r²SCAN predicts that the hydrogen-carbon pair (H_i–C_O) in hafnium oxide (HfO2) (Pca2_1) (charge -3, at a 4-fold site of O, C1 symmetry) has an average distance between the defect H atom and 2 neighboring Hf atoms of 2.001 Å, an average distance between the defect C atom and 4 neighboring Hf atoms of 2.105 Å and a total spin magnetic moment of 0 μB.